* InNbO4 [P2/c], Zn substituting for Nb, 1 in 4: DFT-HSE06 ΔE_sub 11.60 eV